Simulation summary

Formula	Case	Functional	Remark	Result
V_O + Cl near the interface of a-HfO2 on a-SiO2	5.5 Å into the amorphous HfO2 from interface 1	TASK	one site in one model; one charge is only metastable; the glass itself may hold the carrier; the same calculation in HSE06 missed its lab check	transition level above valence band of amorphous HfO2 (+2/+1) -0.09 eV
near-interfacial O_i defect in an a-HfO2/a-Al2O3 stack	1.5 Å into the amorphous Al2O3 from interface 1, bonded to 2 O at charge +2, bonded to 2 Al + 1 Hf at charge -2	HISS	one site in one model; a metastable level in HSE06; not converged with the cell's size; the same calculation in HSE06 missed its lab check	transition level above valence band of amorphous HfO2 (0/-1) 3.41 eV; transition level above valence band of amorphous HfO2 (-1/-2) 1.62 eV